DFT results

Formula & Space group & Functional & ΔE$_{mix}$ vs. Cm Ga$_{2}$Al$_{2}$NP$_{3}$ and Cm Ga$_{2}$Al$_{2}$NAs$_{3}$ [meV per atom] \\
\hline
Ga$_{2}$Al$_{2}$NAsP$_{2}$ & Cm & MACE-MPA-0 (machine-learned potential) & -5.062 \\